Calculated properties

Q: What does r2SCAN+rVV10//rev-vdW-DF2 give for the reaction cyclo[CCHCHCHCHCH]* → CHCHCHCHCHC* on Ni(111) (remark: the same calculation in rev-vdW-DF2 missed its lab check)?
A: The activation barrier from the adsorbed reactant is 0.73 eV.

Task: estimate the PBEsol on HSE06 geometries result for B on Si's site next to Mg on Si's site in α-quartz SiO2 [P3221] (charge -2, spin 1/2, about C1 symmetry, nucleus: Si with 4 O at 1.59 to 1.62 Å, 3.48 Å from the atom with the most spin) (remark: the isotropic part lacks core polarization).
Answer: isotropic ²⁹Si hyperfine coupling a 3.83 MHz and axial ²⁹Si hyperfine coupling b (A∥ = a + 2b) -0.49 MHz

Q: What does r2SCAN meta-GGA give for an In atom (bonded to 5 O; 3.64 Å from the defect) at interstitial H (charge -1; as a hydroxyl; nearest metals In at 2.3 Å, Zn at 2.4 Å, Zn at 2.6 Å, In at 2.7 Å and Zn at 2.7 Å) in amorphous oxide of In and Zn in the atomic ratio 1:3 (remark: such values missed their lab check, which had only other elements; a learned potential made the glass; it may ionize in a larger cell; metals trap two of the electrons, and in HSE06 such forms are almost never as stable as charge +1)?
A: The quadrupole coupling C_Q of ¹¹⁵In is 179 MHz and the field-gradient asymmetry η is 0.72.

Q: What does BEEF-vdW on rev-vdW-DF2 geometries give for an ordered monolayer of the thiol C4H10S (R-SH → RS* + ½ H2, R = butyl) on pristine Ir(111) (grafting density 5.24 molecules/nm², 1 per simulation cell) (remark: this kind of calculation missed its lab check; such changes were mostly too negative)?
A: The change in work function on coating is -2.16 eV.

Task: estimate the ωB97M-V/SMD//B3LYP-D4 result for the aqueous-phase reaction of HF, aided by H3O⁺, with the silicon nitride model compound Si(NH2)F2-N(SiH3)2 to break the Si–N bond (with 3 extra waters treated explicitly, 1 mol L⁻¹ preassembled etchant, via an associative path other than the lowest path identified) (remark: this method missed its lab check; ωB97M-V's Si-N barriers are far below those from measured etch rates).
Answer: Gibbs energy barrier at 25 °C (largest rise from the reactants or any minimum reached first) 33.9 kJ/mol

Task: estimate the RPBE result for silver at the Σ13 (431)[-111] symmetric tilt boundary of body-centered cubic Mo (one impurity atom per 1.01 nm²) (remark: only its sign in r2SCAN was checked against measurements).
Answer: Rice-Wang change in the work of separation per solute atom (negative if embrittling) (solute at its most stable site on either fracture surface) -1.66 eV

Task: estimate the one-shot HSE06 on r2SCAN+rVV10 orbitals and geometries result for a free-standing (210) film of 3 cation layers cut from antipolar orthorhombic (Pbca) HfO2 (indexed on a 10.0 × 5.2 × 5.0 Å cell, bare) (remark: not checked against measurements; it may have no barrier to the lower form; only metastable; the k-mesh can miss a band edge).
Answer: ionisation energy (face with the higher vacuum level) 5.99 eV, ionisation energy (face with the lower vacuum level) 5.96 eV, electron affinity (face with the higher vacuum level) 1.73 eV, electron affinity (face with the lower vacuum level) 1.70 eV and calculated band gap (counting any surface states) 4.27 eV

Q: What does rev-vdW-DF2 give for a parallel-aligned MoSe2 bilayer undergoing in-plane interlayer translation from AbA BcB to AbA CaC registry (ε_xx = ε_yy = -2%, atomic planes listed from the bottom, A/B/C for anions and a/b/c for cations) (remark: not checked against measurements; sensitive to the choice of valence shells)?
A: The interlayer binding energy is 22.69 meV/Å², the sliding barrier is 15.72 meV per unit cell, the sliding barrier per area is 1.742 meV/Å² and the peak interlayer shear stress is 474 MPa.

Task: estimate the r2SCAN meta-GGA result for an O atom (bonded to 1 Hf at 2.08 Å and 3 Mo at 2.11 to 2.34 Å; 1.4 Å outside the electrode's outer plane) in a stack of Mo(110)–monoclinic HfO2(010)–Mo(110) junction with O added at an areal density of 5.6 nm⁻² (remark: one small model of the interface).
Answer: Bader charge of O (ground state) -1.27 e

Q: What does HSE06-D3(BJ)//r2SCAN+rVV10 give for the reaction O-H* + Mo(NMe2)4 → O-Mo(NMe2)3* + HNMe2 (Mo(NMe2)4 = tetrakis(dimethylamido)molybdenum) at a full inhibitor layer of aniline (bound by aniline + OH* → C6H6N* + H2O; 4.5 per nm²), less one molecule per cell, on amorphous Al2O3 with 7.2 OH per nm² (1.11 nm² cell) (remark: not checked against measurements; from a constrained structure, not a true saddle; one patch of a glass that a learned potential made; the slab has a lower form)?
A: The transition-state energy (relative to the separated reactants) is 4.44 eV, the activation barrier (from the adsorbed state) is 5.23 eV and the shift of the transition-state energy by the inhibitor (inhibited less uninhibited surface, each at its best site) is 5.46 eV.

Task: estimate the ωB97M-V//ωB97X-D3(BJ) result for the gas-phase dissociative ionization e⁻ + Fe(C2H4)(CO)3 → Fe(CO)3⁺ + C2H4 + 2 e⁻ (remark: not checked against measurements; far from the other functionals; a ground state's spin is unsure).
Answer: thermochemical threshold energy at 0 K 7.74 eV

Q: What does RPBE-D3//r2SCAN+rVV10 give for RuCp2 adsorbed on fluorinated wurtzite ZnO(10-10), with 11.9 F per nm² (molecular adsorption, coverage 0.75 nm⁻²) (remark: not checked against measurements; the surface is metastable, as it has a lower form; a bond of the surface opens)?
A: The adsorption energy (negative if bound) is -1.22 eV.

Q: What does harmonic transition-state theory on RPBE//rev-vdW-DF2 give for Al(CH3)Cl* dissociation to Al(CH3)* + Cl* at the (111) surface of rhodium (remark: the saddle is mainly another motion than the bond's breaking)?
A: The log10 of the forward rate constant in s⁻¹ (200 °C) is 10.3, the log10 of the forward rate constant in s⁻¹ (300 °C) is 10.6, the log10 of the forward rate constant in s⁻¹ (400 °C) is 10.9 and the log10 of the backward rate constant in s⁻¹ (300 °C, per site at unit coverages) is 10.5.

Q: What does r2SCAN meta-GGA give for orthorhombic NiSi [Pnma] (MnP-type, b < a < c, uniaxial tension along [110], all other stress components relaxed)?
A: The distance between the Ni-Si neighbours that the load stretches most (at 12.5% tensile strain) is 2.741 Å.

Task: estimate the harmonic transition-state theory on optB88-vdW//rev-vdW-DF2 result for the reaction C2H5* → CH3* + CH2* on Si-terminated IrSi(011) (axes b < a < c) (remark: the same calculation in rev-vdW-DF2 missed its lab check on barriers).
Answer: log10 of the forward rate constant in s⁻¹ (200 °C) -8.6, log10 of the forward rate constant in s⁻¹ (300 °C) -4.9, log10 of the forward rate constant in s⁻¹ (400 °C) -2.3 and log10 of the backward rate constant in s⁻¹ (300 °C, per site at unit coverages) -3.4

Task: estimate the ωB97X-D3(BJ) result for the gas-phase ligand exchange Hf(N(CH3)2)4 + BH3 → HfH(N(CH3)2)3 + BH2N(CH3)2.
Answer: Hf-N distance (reacting bond in the first reactant) 2.05 Å, Hf-N Mayer bond order (reacting bond in the first reactant) 1.04, Hirshfeld charge on the Hf in the first reactant 0.70 e, B-H distance (reacting bond in the second reactant) 1.20 Å, B-H Mayer bond order (reacting bond in the second reactant) 0.98 and Hirshfeld charge on the B in the second reactant 0.18 e

Task: estimate the HSE06 ΔSCF on r2SCAN geometries result for the point defect H_i in zincblende BN (charge -1, atom: N with 4 B at 1.51 to 1.98 Å, 3.2 Å from the defect) (remark: such values missed their lab check).
Answer: core-level N 1s binding-energy shift (relative to the perfect crystal) -2.14 eV

Task: estimate the transition-state theory on optB88-vdW//r2SCAN+rVV10 result for the reaction Hacac → acac* + H* (by O-H scission, opening one of the surface's Si-Si bonds; Hacac = acetylacetone (enol)) on Si(100)-(2×1):H with one H per dimer atom (1.18 nm² supercell, gas pressure 10 Pa) (remark: r2SCAN+rVV10 missed its lab check on sticking probabilities; the saddle may be that of another motion; with estimated vibrations).
Answer: log10 of the rate constant of the reaction from the adsorbed state in s⁻¹ (250 °C) -0.1

Task: estimate the LAK on r2SCAN geometries result for an O atom (bonded to 1 In, 1 Ga and 1 Zn; 3.01 Å from the defect) at an O vacancy holding one H (charge -1; as H on metal; the missing O was bonded to 2 Ga and 1 Zn; nearest metals In at 1.8 Å, Zn at 2.1 Å, Ga at 2.7 Å, In at 3.0 Å and Ga at 3.1 Å) in amorphous multicomponent oxide with In, Ga and Zn cations in a mole ratio of 1:1:2 (remark: such values missed their lab check; a learned potential made the glass; it may ionize in a larger cell; metals trap two of the electrons, and in HSE06 such forms are almost never as stable as charge +1).
Answer: quadrupole coupling C_Q of ¹⁷O 3.88 MHz

Q: What does r2SCAN-D4//ωB97X-D3(BJ) give for WFCl2 → WCl2 + F (gas phase) (remark: not checked against measurements; a ground state's spin is unsure)?
A: The bond dissociation energy at 0 K is 5.81 eV.

Task: estimate the r2SCAN meta-GGA result for an O atom (bonded to 3 In and 1 Zn; 3.78 Å from the defect) at interstitial H (charge +1; as a hydroxyl; nearest metals Zn at 2.6 Å, Zn at 2.6 Å, Zn at 2.7 Å, In at 2.9 Å and Ga at 3.1 Å) in a-InGaZnO4 (cooling rate 270 K/ps) (remark: not checked against measurements; a learned potential made the glass; without the cell's charged background, about 0.2 eV higher per unit of positive charge; with the core hole its sign may differ).
Answer: initial-state O 1s binding-energy shift (relative to its element's mean in the defect-free film) -0.10 eV and initial-state O 1s binding-energy shift (relative to the same atom without the defect) 0.08 eV

Task: estimate the r2SCAN meta-GGA result for a single Rb impurity atom in fluorosilicate glass (FSG) (SiOF) with 7% F (total charge +1, E_F halfway between the band edges, sample mean over cells with the metal at each cell's lowest-energy site) (remark: not checked against measurements; the glass is a bond-switching model).
Answer: solution energy (against bulk Rb) -2.66 eV and solution energy (against a free Rb atom) -3.40 eV

Q: What does B2GP-PLYP-D3(BJ)//ωB97X-D3(BJ) give for gaseous MgH(OEt) (name: ethoxohydridomagnesium) (remark: not checked against measurements)?
A: The vertical ionization energy is 9.57 eV, the adiabatic ionization energy is 9.06 eV, the adiabatic electron affinity is 0.17 eV and the anion vertical detachment energy is 0.77 eV.

Task: estimate the scalar-relativistic Hartree-Fock result for a two-atom system of uncharged Li and Mo in free space (lowest-energy spin-unrestricted solution found) (remark: unlike r2SCAN's).
Answer: net number of unpaired spins (1.1 Å apart) 1 and net number of unpaired spins (1.4 Å apart) 5